Calculated properties

Task: estimate the HSE06//r2SCAN+rVV10 result for the reaction HBr(g) → HBr(surface, split or whole) on otherwise bare amorphous InGaZnO4 slab carrying 7.7 adsorbed HBr per nm² (1.16 nm² slab cell) (remark: not checked against measurements; a rebuilt layer, which a real surface needn't reach; one patch of a glass that a learned potential made).
Answer: avg. reaction energy, initial coverage 6.0 nm⁻², final coverage as stated -1.18 eV

Q: What does binary-encounter-Bethe (BEB) theory on G0W0 levels//ωB97X-D3(BJ) give for gaseous TeCl(OiPr) (name: chloro(isopropoxo)tellurium) (remark: not checked against measurements)?
A: The k_iz (Maxwellian, T_e = 2 eV) is 7.2e-16 m³/s, the k_iz (Maxwellian, T_e = 3 eV) is 4.9e-15 m³/s, the k_iz (Maxwellian, T_e = 5 eV) is 2.9e-14 m³/s and the k_iz (Maxwellian, T_e = 10 eV) is 1.4e-13 m³/s.

Task: estimate the RPBE//rev-vdW-DF2 result for the reaction H2* → 2 H* on Al-terminated Al3Ti(110) precovered with 21.4 H per nm² (slab cell with a surface area of 1.4 nm²) (remark: not checked against measurements; the surface itself rearranges).
Answer: energy of reaction with all species adsorbed separately 0.49 eV

Q: What does HSE06 on r2SCAN+rVV10 geometries give for O-deficient, La-doped monoclinic ZrO2 (P21/c), 6.25% of cation sites holding La and 1.56% of O sites empty for charge neutrality (in-plane lattice fixed to the polar phase's (001) plane at 0% biaxial strain, most stable orientation of this phase, one Zr30La2O63 special quasirandom structure) (remark: not checked against measurements)?
A: The ΔE relative to the polar Pca2_1 film is -26.7 meV per formula unit.

Task: estimate the rev-vdW-DF2 result for solid Cu3(C9H24N3Si2)2(hmds) (C9H24N3Si2 has SMILES CN(C)C(=N[Si](C)(C)C)[N-][Si](C)(C)C) (molecular crystal, space group C2/c, Z = 2 in the primitive cell).
Answer: average Cu–N bond length 1.884 Å, mean bridged Cu···Cu interatomic distance 2.697 Å, shortest H···H contact between neighboring molecules 2.24 Å, shortest C···H contact between neighbouring molecules 2.88 Å and shortest Si···H contact between neighbouring molecules 3.46 Å

Q: What does r2SCAN + harmonic transition-state theory give for an As dangling bond backed by two Ga and one As, near the Al2O3/As-terminated GaAs(001) interface (1.6 Å into the GaAs from interface 2, the lower As-terminated (001) face of GaAs against Al2O3, total charge +1, reaction: As-H + H on an anion → bare As + H2) (remark: one path at one site in one model; the bonds that change differ from those named; an end point may not be fully relaxed; more than one step, with one saddle converged; only H's modes are counted; no tunnelling; not checked against measurements)?
A: The forward H/D kinetic isotope effect at 125 °C is 2.2 and the forward H/D kinetic isotope effect at 400 °C is 1.7.

Q: What does r2SCAN+rVV10//rev-vdW-DF2 give for the elementary step NH3* + F* ⟶ NH2* + HF* on F-precovered Ir(211) at 12.8 F per nm² (slab cell with a surface area of 1.09 nm²) (remark: the same calculation in rev-vdW-DF2 missed its lab check on clean surfaces' barriers; the layer rearranges into a higher form than its reference, and a lower one may exist; an adsorbed state may be short-lived)?
A: The E_a,rev (from separately adsorbed products) is 1.26 eV.

Q: What does r2SCAN on r2SCAN+rVV10 geometries give for the reaction Si-Si + CH3OH → Si-OCH3 + H-Si of one molecule with one Si-Si bond in a-Si:H with 10 at.% H (H12Si108 model) (at one 2.45 Å bond picked for a low transition state, with the attacked Si bonded to 1 H and 3 Si, and the leaving Si to 4 Si at angles of 109°, 119° and 122° to the bond) (remark: barely checked against measurements; a learned potential made the glass; probably about 0.2 eV too low, to judge by coupled cluster on molecules)?
A: The E_act with respect to the molecule's most favorable state next to the bond is 1.18 eV.

Q: What does HSE06 give for Ga-site Zn neighboring Ga-site Cd (Zn_Ga–Cd_Ga) in wurtzite GaN (P63mc) (M_tot = 1 μ_B at q = -1, M_tot = 0 μ_B at q = -2, metastable state at q = -2) (remark: the pair isn't bound at some charges; such barriers missed their lab check, and real ones can be far lower)?
A: The E_b,n (classical, CC diagram, q = -1 before capture) is 0.98 eV, the E_b (Marcus), electron capture, q = -1 is 1.46 eV and the Marcus barrier for hole capture in charge state -2 is 0.45 eV.

Q: What does r2SCAN give for bulk ZnO (P63mc) in which bismuth occupies 6.25% of the zinc positions (impurity density 2.6×10²¹ cm⁻³) (neutral dopants in a periodic supercell, undoped r2SCAN lattice parameters, without SOC) (remark: not checked against measurements)?
A: The energy shift upon doping of the lowest component of the split valence band maximum is -0.573 eV, the VBM spectral weight (lowest split component) is 10 %, the doping shift ΔE_v of the second-lowest-energy component of the split VB edge is 0.051 eV and the spectral weight of the second-lowest sublevel of the split valence band edge is 76 %.

Q: What does rev-vdW-DF2 give for the dissociation of adsorbed H2O2 into adsorbed OOH and H on N(CH3)2-precovered Mo(110) (4.5 N(CH3)2 per nm²) (slab cell with a surface area of 1.12 nm²) (remark: not checked against measurements)?
A: The energy of reaction with all species adsorbed separately is -0.25 eV.

Task: estimate the r2SCAN+rVV10 result for niobium on the nitrogen site in freestanding monolayer h-BN (remark: the conduction band edge is a weakly bound state; such values missed their lab check).
Answer: transition level ε(+1/+2) measured down from the CBM 6.88 eV

Q: What does rev-vdW-DF2 give for atomic Pt adsorbate on Si-terminated PtSi(011), indexed with b < a < c, with a preadsorbed Si density of 10.1 per nm² (slab cell with a surface area of 1.58 nm²) (remark: this method missed its lab check on clean surfaces; the surface itself rearranges)?
A: The formation energy relative to Pt(s) is -1.08 eV and the weakening of adsorption relative to the clean surface (positive if weaker) is -1.58 eV.

Q: What does transition-state theory on rev-vdW-DF2//r2SCAN+rVV10 give for the etch step (*Ge)SiH2Cl + HF(g) → *GeH + SiH2ClF(g) (HF breaking the last Si-Ge back bond) on slab of Ge(111) whose top-layer atoms are each capped with one H (A_cell = 1.25 nm²) (remark: r2SCAN+rVV10 missed its lab check on barriers)?
A: The log10 of the rate of passage through the TS in s⁻¹ per free site from the gas-phase reactant at 1 Torr and 25 °C is -16.7, the log10 of the rate of passage through the TS in s⁻¹ per free site from the gas-phase reactant at 1 Torr and 250 °C is -8.4, the log10 of the rate of passage through the TS in s⁻¹ per free site from the gas-phase reactant at 1 Torr and 600 °C is -3.9, the log₁₀[k(25 °C)/s⁻¹] for reaction from the adsorbed complex is -10.9 and the log₁₀[k(250 °C)/s⁻¹] for reaction from the adsorbed complex is -1.3.

Task: estimate the result of a collision-limit estimate on CCSD(T)//PBE0-D3(BJ) for the gas-phase reaction W(CO)5(CNMe) → W(CO)4(CNMe) + CO (CNMe: methyl isocyanide) (remark: not checked against measurements).
Answer: log10(k∞,max/s⁻¹) at 200 °C -1.3, log10(k∞,max/s⁻¹) at 300 °C 2.2 and log10(k∞,max/s⁻¹) at 400 °C 4.7

Q: What does DD-r2SCAN give for Zn-site Ag (Ag_Zn) in cubic ZnS (lowest-energy configuration for each charge state) (remark: not checked against measurements)?
A: The transition level ε(0/+1) measured from the VBM is 0.19 eV, the pressure coefficient of ε(+1/0) − E_V is -11 meV/GPa and the pressure coefficient of the depth of the (+1/0) charge transition level below the conduction band edge is 72 meV/GPa.

Q: What does r2SCAN+rVV10 give for the SiH3(NiPr2) + clean bixbyite In2O3(111) system (molecular adsorption, coverage 0.56 nm⁻²) (remark: not checked against measurements; at best metastable, as a reacted form is lower in r2SCAN+rVV10)?
A: The binding energy to the surface (negative if bound) is -1.28 eV.

Q: What does r2SCAN on HSE06 geometries give for Pt on Ti's site in tetragonal SrTiO3 (I4/mcm) (charge -1, spin 1/2, about C1 symmetry, nucleus: Pt with 6 O at 2.00 to 2.17 Å, part of the defect and with the most spin) (remark: transition-metal guests' couplings missed their lab check; much of the isotropic part may be the PAW potential's error; some of the distortion may be the host's own; the orbital term is left out, and may be large; in a test radical the isotropic part was over 25% off the all-electron value)?
A: The average of the three principal values of the ¹⁹⁵Pt hyperfine tensor is 39.3 MHz.

Task: estimate the r2SCAN ΔSCF result for C on O's site next to N on O's site in monoclinic ZrO2 (P21/c) (charge +3, on the O site with 3 Zr at 2.05 to 2.16 Å, atom: N with 1 C at 1.18 Å and 3 Zr at 2.37 to 2.80 Å, part of the defect) (remark: such values missed their lab check).
Answer: N 1s binding energy minus that of nitrogen substituting for oxygen in charge state -1 4.68 eV, initial-state contribution to the N 1s core-level shift relative to substitutional N on the O site in charge state -1 3.86 eV and core-hole screening contribution to the N 1s binding-energy shift with respect to substitutional N_O with charge -1 0.82 eV

Task: estimate the LAK on r2SCAN geometries result for an In atom (bonded to 6 O; 3.88 Å from the defect) at an O vacancy (charge 0; the missing O was bonded to 1 In and 2 Ga; nearest metals Ga at 1.6 Å, In at 1.7 Å, Ga at 1.9 Å, Ga at 3.0 Å and Ga at 3.4 Å) in amorphous In-Ga-O with In:Ga = 1:2 (remark: such values missed their lab check, which had only other elements; a learned potential made the glass).
Answer: C_Q(¹¹⁵In) -253 MHz

Q: What does PBEsol give for the band of the Si-Cl stretch of Cl bonded to Si (one mode per cell) at the reacting site after the step Si-H* + HfCl4 → Si-Cl* + HfHCl3 on H-passivated Si(100)-2×1 surface made up of H–Si–Si–H dimers (1.2 nm² per periodic cell) (remark: the product may have lower forms)?
A: The harmonic vibrational frequency is 515 cm⁻¹.

Q: What does r2SCAN give for an O atom (bonded to 1 In and 2 Ga; 3.88 Å from the defect) at an O vacancy (charge +2; the missing O was bonded to 3 Ga; nearest metals Ga at 1.6 Å, Ga at 2.3 Å, Ga at 3.0 Å, Ga at 3.2 Å and Ga at 3.3 Å) in amorphous In-Ga-Zn-O (In:Ga:Zn = 1:4:1) (remark: such values missed their lab check; a learned potential made the glass; includes a lasting rearrangement of the glass)?
A: The ¹⁷O quadrupolar coupling constant C_Q is 5.86 MHz and the asymmetry parameter of the nuclear quadrupole interaction is 0.34.

Q: What does HSE06 on r2SCAN geometries give for an In atom (bonded to 6 O; to 5 O without the defect; 2.93 Å from the defect) at interstitial H (charge -1; as a hydroxyl; nearest metals Ga at 2.4 Å, Ga at 2.5 Å, In at 2.6 Å, Ga at 2.7 Å and In at 2.9 Å) in amorphous In-Ga-Zn-O (In:Ga:Zn = 2:3:1) (remark: such values missed their lab check, which had only other elements; a learned potential made the glass; it may ionize in a larger cell; metals trap two of the electrons, and in HSE06 such forms are almost never as stable as charge +1; the sign means little, as η is near 1)?
A: The C_Q(¹¹⁵In) is 178 MHz.

Task: estimate the PBE0-D3(BJ)//ωB97X-D3(BJ) result for the gas-phase ion-pair formation e⁻ + BCl2(iPr-amd) → BCl2⁻ + iPr-amd⁺ (rearranged) + e⁻ (iPr-amd: N,N'-diisopropylacetamidinato) (remark: not checked against measurements).
Answer: 0 K thermochemical limit for the reaction 9.73 eV